Calculated properties

bare alpha-Al2O3 (0001), C atom (bonded to 3 H and N; one of 4 alike) of intact adsorbed Zr(NEtMe)4, coverage 0.73 × 10¹⁴ cm⁻² by r2SCAN on r2SCAN+rVV10 geometries => Bader charge of C (ground state) 0.23 e, Bader charge of C (with the core hole, counting its charge) -0.80 e, adsorbate's gain of Bader electrons with the core hole (which overstates the charge transfer) 0.12, range of the initial-state C 1s shifts over the like atoms (highest less lowest) 0.11 eV
OSG network (SiCOH) of composition Si27C18O45H54 with 1.5 silicon atoms per CH3 group, reaction Si-CH3 + HBr → Si-Br + CH4 of one molecule with one Si-CH3 bond, minimum from a search over such bonds by PBE0-D3(BJ) on r2SCAN+rVV10 geometries (remark: barely checked against measurements; the glass is a bond-switching model; probably about 0.2 eV too low, to judge by coupled cluster on molecules) => transition-state energy (relative to the free gas and the empty glass) 1.23 eV
In2O3(111) (bixbyite, Ia-3, fluorinated surface, 3.4 F/nm²), reaction InBr2* + F* + SiBr4(g) → InBr3* + SiFBr3(g) at a top In atom (originally bonded to 3 O and 3 F), surface unit cell of 1.78 nm² by HSE06-D3(BJ)//r2SCAN+rVV10 (remark: not checked against measurements; a state may be metastable) => reaction energy of the ligand's uptake -1.08 eV
cyclo[CH(SiCl)CHCHCHCH] ring on the Ru/Si termination of CsCl-type RuSi(110) by rev-vdW-DF2 => shortest bond from adsorbate Si to surface Ru 2.43 Å, shortest bond from adsorbate Si to surface Si 2.59 Å, shortest bond from adsorbate C to surface Ru 2.28 Å, Cl-Si bond length within the adsorbate 2.11 Å, Si-C bond length within the adsorbate 1.97 Å, longest C-C bond length within the adsorbate 1.52 Å
the aqueous equilibrium [WO(OH)3(H2O)2] ⇌ [WO(OH)4(H2O)]⁻ + H⁺ by PBE0-D3(BJ)/SMD//B3LYP-D4 with 12 explicit outer waters (remark: the same calculation in ωB97M-V/SMD missed its lab check; the method's mean absolute error on like measurements is 2.2 log units) => pKa at 25 °C 5.0
In-Ga-Zn oxide (amorphous, 10:1:1 metal atomic ratio), 13 non-hydroxyl O atoms (those within 4 Å of the defect) at interstitial H (charge +1; as a hydroxyl; nearest metals Zn at 2.4 Å, In at 2.6 Å, Ga at 2.6 Å, In at 2.7 Å and In at 2.8 Å) by DFT (r2SCAN) (remark: not checked against measurements; a learned potential made the glass; without the cell's charged background, about 0.2 eV higher per unit of positive charge) => mean initial-state O 1s binding-energy shift (relative to the same atoms without the defect) 0.16 eV
cubic yttrium(III) oxide (Ia-3, no. 206), oxygen vacancy defect, charge +1, spin 1/2, about C1 symmetry, nucleus: O with 4 Y at 2.24 to 2.34 Å, 2.31 Å from the atom with the most spin by hybrid DFT (HSE06) => isotropic ¹⁷O hyperfine coupling a -7.41 MHz, axial ¹⁷O hyperfine coupling b (A∥ = a + 2b) -1.80 MHz, quadrupole coupling eQVzz/h of ¹⁷O -0.97 MHz, field-gradient asymmetry η 0.61, net spin on the atom (in its Voronoi cell) 0.032 electrons, net s spin on the atom (in its PAW sphere) 0.001 electrons
amorphous InGaO_x (In/Ga = 1/2), O atom (bonded to 2 In and 1 Ga; 3.11 Å from the defect) at an O vacancy holding one H (charge +1; as H on metal; the missing O was bonded to 4 In; nearest metals In at 2.1 Å, In at 2.2 Å, In at 2.3 Å, Ga at 3.3 Å and In at 3.6 Å) by DFT (r2SCAN) (remark: not checked against measurements; a learned potential made the glass; without the cell's charged background, about 0.2 eV higher per unit of positive charge; with the core hole its sign may differ) => initial-state O 1s binding-energy shift (relative to its element's mean in the defect-free film) -0.22 eV, initial-state O 1s binding-energy shift (relative to the same atom without the defect) 0.04 eV
isolated neutral Mo–Re diatomic system, lowest state identified, spin-unrestricted SCF by scalar-relativistic Hartree-Fock (remark: unlike r2SCAN's) => net number of unpaired spins (0.4 Å apart) 3, net number of unpaired spins (0.8 Å apart) 1
amorphous Si3N4 film surface with NH2 and NH site densities of 4.3 and 4.3 nm⁻², respectively, AsH3 adsorbed, 1.16 nm² surface unit cell by r2SCAN+rVV10 (remark: not checked against measurements; one patch of a glass that a learned potential made; the slab has a lower form) => molecular adsorption energy (negative if bound) -0.39 eV
a free-standing (001) film of 6 cation layers cut from anatase (I41/amd) TiO2, 2×2 cell, with 3 × (O replaced by 2 F) on each face per 57 Å² cell by LDA on r2SCAN+rVV10 geometries (remark: not checked against measurements; these methods wrongly put other TiO2 phases below rutile) => energy relative to the bulk rutile (P42/mnm) phase and free HF and H2O at 0 K -150.2 meV per cation, energy of the crystal that it was cut from relative to the bulk rutile (P42/mnm) phase -35.8 meV per cation
fluorinated monoclinic HfO2(-111), with 18.3 F per nm², ligand transfer F* + BCl3 → Cl* + BFCl2, which hands Cl to a top Hf atom (originally bonded to 5 F and 3 O; already with 1 Cl in place of as many F), 1.31 nm² cell by RPBE//r2SCAN+rVV10 (remark: r2SCAN+rVV10 missed its lab check on barriers; a lower path may exist; a surface atom is also pulled from its site; the starting surface has a lower form; the surface is metastable, as it has a lower form) => activation barrier (from the adsorbed state) 0.42 eV, transition-state energy (relative to the separated reactants) 0.77 eV, reverse barrier (from the adsorbed products) 0.95 eV, overall barrier (largest rise from any state to a later one, desorption included) 0.77 eV
dangling bond of Si3≡Si• type near the Si(001)/HfSiO4 interface, 0.5 Å into the Si from interface 2, the lower (001) face of Si against HfSiO4, total charge +1, reaction: Si-H + H on an anion → bare Si + H2 by DFT (r2SCAN) (remark: one path at one site in one model; the H2 is bound to the site; the reactants have a lower arrangement; the same calculation in HSE06 missed its lab check) => energy of the initial state relative to the neutral dangling bond alone, H2 in the gas and a hole at the valence edge of Si -0.95 eV
HCl adsorbed on Si(111), with one CH3 on each top Si atom, coverage 0.87 per nm², intact by RPA@PBEsol//r2SCAN+rVV10 (remark: not checked against measurements) => adsorption energy (negative if bound) -0.08 eV
B31 nickel monosilicide, molybdenum–vacancy pair moving on the nickel sublattice, path: the lowest for long-range travel along one line by DFT-PBEsol (remark: a rival form or path lies close; not checked against measurements) => migration barrier at a hydrostatic volume change of -1.5% 2.629 eV, migration barrier at a hydrostatic volume change of +1.5% 2.309 eV, migration barrier at -2% biaxial strain in the (001) plane 2.332 eV, migration barrier at +2% biaxial strain in the (001) plane 2.390 eV, migration barrier at -1% strain under uniaxial stress along [100] 2.445 eV, migration barrier at +1% strain under uniaxial stress along [100] 2.480 eV
NH3* + I* → NH2* + HI* on the Mo/N-terminated β-Mo2N(001) surface by optB88-vdW//rev-vdW-DF2 (remark: not checked against measurements; the program warned about an electronic state) => reaction energy (each species adsorbed separately) 2.09 eV
gas-phase addition Nb((CH3)3CN)(N(CH3)2)3 + H2 → NbH((CH3)3CNH)(N(CH3)2)3 by transition-state theory with Eckart tunneling on r2SCAN-D4//ωB97X-D3(BJ) (remark: not checked against measurements; may be far slower at low pressure) => log10 of the rate constant in cm³ molecule⁻¹ s⁻¹ (100 °C, high-pressure limit) -27.2, log10 of the rate constant in cm³ molecule⁻¹ s⁻¹ (200 °C, high-pressure limit) -24.1, log10 of the rate constant in cm³ molecule⁻¹ s⁻¹ (300 °C, high-pressure limit) -22.0, log10 of the rate constant in cm³ molecule⁻¹ s⁻¹ (400 °C, high-pressure limit) -20.5
C on S's site in free-standing monolayer WS2 (2H) under 4% biaxial tension by rev-vdW-DF2 (remark: a lower bound, as the guest's own compounds aren't counted; not checked against measurements) => formation energy when neutral (W-rich, with C from graphite) 2.44 eV, formation energy when neutral (S-rich, with C from graphite) 3.62 eV
amorphous InGaO_x (In/Ga = 1/1), O atom (neighbours In at 2.04 Å (which has 3 O), In at 2.07 Å (5 O), In at 2.10 Å (6 O); 2.98 Å from the defect) at an O vacancy holding one H (charge 0; as H on metal; the missing O was bonded to 1 In and 2 Ga; nearest metals In at 1.6 Å, Ga at 2.0 Å, Ga at 2.7 Å, Ga at 3.5 Å and In at 3.7 Å) by HSE06 on r2SCAN geometries (remark: a learned potential made the glass; this form is never the stable one in HSE06) => net s spin on the atom (in its PAW sphere) 0.005 electrons, net p spin on the atom (in its PAW sphere) 0.061 electrons
amorphous In-Ga-Zn oxide (In:Ga:Zn = 2:1:1), O atom (bonded to 1 In and 2 Ga; 3.15 Å from the defect) at an O vacancy holding one H (charge -1; as H on metal; the missing O was bonded to 3 In and 1 Zn; nearest metals Ga at 1.6 Å, In at 1.7 Å, In at 2.4 Å, Zn at 3.0 Å and In at 3.6 Å) by DFT (r2SCAN) (remark: not checked against measurements; a learned potential made the glass; metals trap two of the electrons, and in HSE06 such forms are almost never as stable as charge +1; without the cell's charged background, about 0.2 eV higher per unit of positive charge; with the core hole its sign may differ) => initial-state O 1s binding-energy shift (relative to its element's mean in the defect-free film) -0.19 eV, initial-state O 1s binding-energy shift (relative to the same atom without the defect) -0.09 eV
clean ruthenium (0001) surface, (cyclopentadienyl)tris(dimethylamido)hafnium adsorbed on a full inhibitor layer of aniline (bound by aniline → C6H6N* + ½ H2; 1.9 per nm²), less one molecule per cell,, 1.57 nm² surface unit cell by r2SCAN+rVV10 => shortest distance from the molecule's N to the surface's Ru 2.21 Å, shortest distance from the molecule's Hf to the surface's Ru 2.99 Å, height of the precursor's Hf above the undisturbed layer's top heavy atom 0.5 Å, net Bader charge of the adsorbed molecule 0.03 e
gas-phase reaction Zr(NMe2)2(OiPr)2 → Zr(NMe2)(OiPr)2 + NMe2 by ωB97M(2)//PBE0-D3(BJ) (remark: not checked against measurements) => bond dissociation enthalpy at 298 K 359.7 kJ/mol
monoclinic (P21/c) Hf0.5Zr0.5O2 with La on 6.25% of the cation sites and compensating vacancies on 1.56% of the O sites, clamped to the polar phase's (001) plane at 0% biaxial strain, in its own lowest orientation, one quasi-random Hf15Zr15La2O63 cell by r2SCAN+rVV10 (remark: not checked against measurements) => shortest edge of the pseudocubic cell 5.066 Å, middle edge of the pseudocubic cell 5.274 Å, longest edge of the pseudocubic cell 5.281 Å
Ruddlesden-Popper-type Sr2TiO4 with tin substituting for 1 of the titanium atoms in 4 formula units, stress-free, space group P4/m, the ideal Ruddlesden-Popper cell's axes a ≤ b, single domain at 0 K and fixed strain by DFT-PBEsol (remark: the same calculation in r2SCAN+rVV10 missed its lab check) => permittivity between fields of ±1 MV/cm (along b) 79.0, polarization induced by 1 MV/cm (along b) 6.90 μC/cm², energy density stored at 1 MV/cm (along b) 2.97 J/cm³